Formula  Symmetry  System  Theory  N(E) within ~0.2 eV of EF [states/eV per atom]
tetragonal V2NbGa2  P4/mbm  -2.4% axial strain in the [110] direction  HSE12+SOC  0.328